pyrochlore lutetium titanate | HSE06 | electronic permittivity 4.90 | lowest optical vibration at Γ -21 cm⁻¹ | highest vibration at Γ, with the longitudinal shift 815 cm⁻¹
As12 Ga4 K3 Mg1 Mn12 Na3 Te4 in P-3m1, (10-11) facet | r2SCAN | surface energy 0.62 J/m2
Be3 Se4 Zn1 in Pmn2_1 | DD-r2SCANH with spin-orbit coupling | theoretical band gap 4.25 eV
Fe1 Mo1 Si1 in F-43m | r2SCAN+rVV10 | density 7.22 g/cm³ | energy above competing phases 129 meV/atom | cohesive energy 5.47 eV/atom